Within GGA-PBEsol, an atomically thin sheet of Pt3 S1 Se4 Te1 (uniaxial ε = +1.6% along the shortest lattice translation) is found to have an a-axis length of 3.770 Å, a lattice constant b of 19.19 Å, a ⟨d$_{NN}$⟩ of 2.478 Å, a distance between the outermost atomic planes of 2.905 Å, a smallest first-neighbour distance of platinum of 2.390 Å and a d$_{max}$ from Pt to its first coordination shell of 2.635 Å.
Within GGA-PBE, GaAlO3 (space group Cm) (+1.6% biaxial strain in the (001) plane) is found to have an a-axis length of 12.38 Å, a lattice constant b of 3.059 Å, a length of lattice vector c of 5.751 Å, a crystallographic density D$_{x}$ of 4.549 g cm⁻³, a ⟨d$_{NN}$⟩ of 1.851 Å and a smallest first-neighbour distance of gallium of 1.842 Å.